DFT results

Q: What does DFT (PBE) give for the (11$\bar{2}$0) surface of vanadium nitride (VN) (No. 194) (4.1 Å film)?
A: The computed energy gap is 0.00 eV.
Experiment gives bulk VN (NaCl type, Fm-3m) a band gap of 0 eV (a metal, no gap).

Task: estimate the HSE06 hybrid DFT result for TiV$_2$WO$_{10}$ (No. 31).
Answer: computed energy gap 2.59 eV

Task: estimate the DFT-LDA result for the (110) surface of YCu (Pm-3m) (12.1 Å film).
Answer: computed energy gap 0.00 eV
In experiments on bulk YCu (B2 (CsCl type), Pm-3m), the band gap is 0 eV (a metal, no gap).

Q: What does HSEsol give for a freestanding sheet of orthorhombic lead(II) oxide (2 layers)?
A: The computed energy gap is 3.25 eV.
As measured, bulk PbO (massicot (β), Pbcm) has a band gap of 2.8 eV (approximate value).